MnFeS2 [P-4m2] by r2SCAN+D3(BJ) → net magnetization 1.80 μB/atom
DyFeSi [P4/nmm] by PBEsol+U (remark: doubtful: the run may have ended in a false, metastable or unconverged electronic or spin state) → net magnetization 1.47 μB/atom [measured: saturation moment per atom = 1.73 μB (PbFCl type)]
CoPt2Ni [P4/mmm], (110) surface, 5.7 Å film by MVS → net magnetization 1.00 μB/atom
CaMnRhP₂ [I4̄m2], (100) slab, 5.9 Å thick layer by DFT-HSE06 → net magnetization 0.79 μB/atom
CoPt₂Ni₃ [P3m1], (112̄0) slab, 3.9 Å thick layer by DFT-HSE06 → net magnetization 1.00 μB/atom
VSnS₄ [P2₁/c] by vdW-DF-cx → net magnetization 0.19 μB/atom
EuHg [Pm3̄m], (110) slab, 8.1 Å thick layer by HISS → net magnetization 3.62 μB/atom
CoNiGe [P-62m], (10-10) surface, 17.1 Å film by DFT-HSE06 → net magnetization 0.55 μB/atom
RbVBr₃, (10-10) film, approx. thickness 13 Å, Cs instead of the outermost Rb by DFT-PBEsol → net magnetization 0.60 μB/atom
Fe₅Si₃ [Cmmm] by DFT-PBEsol → net magnetization 0.49 μB/atom [measured: Fe5Si3 (D8_8 (Mn5Si3 type), P63/mcm): saturation moment per atom = 0.606 μB (0 K)]
FeCo2 [C2/m], (110) surface, 6.8 Å film by DFT-HSE06 → net magnetization 2.30 μB/atom
o-ErMnO₃ by HSE12s → net magnetization 1.40 μB/atom